Calculated properties

Formula, Space group, System, Functional, Volume per atom [Å³ per atom]
Pt2CuAl6, "P-3m1, No. 164", -, r²SCAN, 17
CuSi2P3, "Imm2, No. 44", -, GGA-PBEsol, 18
WRuCoIr, "Pmmm, No. 47", -, r²SCAN, 13
Au3NbSeTe3, R3m, -, MACE-MPA-0 (machine-learned potential), 30
lead diselenide (PbSe2), "I4/mcm, No. 140", (001) in-plane biaxial strain of +0.75%, GGA-PBEsol, 26
HfFe5, F-43m, at 7.5 GPa, PET-OMat-S (machine-learned potential), 12
Ti3VCN, "Imm2, No. 44", -, HSE, 12
InAlS3, R3m, +1.5% biaxial strain in the (0001) plane, DFT-LDA, 21